Simulation summary

## CaZrO3 [R3c]
DFT (r2SCAN) results
static dielectric constant: 22.0
observed: CaZrO3 (Pnma): static permittivity = 28 (ceramic, 293 K, at 5 GHz)

## SrZn2O3 [Pmn2_1]
DFT (r2SCAN) results
static dielectric constant: 11.2

## Ba2HfO4 [I4/mmm]
B3LYP results
static dielectric constant: 32.5

## Zr3GeO8 [I-42m]
PBE0 results
static dielectric constant: 22.7

## Li2SnTeO6 [Pnn2]
HSEsol results
static dielectric constant: 13.1

## BiTeO4 [Cc]
r²SCAN+rVV10 results
static dielectric constant: 32.4
observed: BiTeO4 (phase not stated): static permittivity = 39 (ceramic, microwave frequency, sintered in oxygen)

## LaGeBO5 [P3_1]
DFT (r2SCAN) results
static dielectric constant: 11.5

## AgCuCdSiSe4 [I-4]
DFT (r2SCAN) results
static dielectric constant: 11.1

## Ba3Ga4O9 [P-1]
r²SCAN0 results
static dielectric constant: 9.6

## Ba4Nb2O9 [P321]
hybrid DFT (HSE06) results
static dielectric constant: 18.0

## LiAlTe2 [I-42d]
r²SCAN+rVV10 results
static dielectric constant: 7.6

## monoclinic AlNbO4
DFT (r2SCAN) results
static dielectric constant: 12.4
observed: static permittivity = 12 (ceramic, microwave frequency)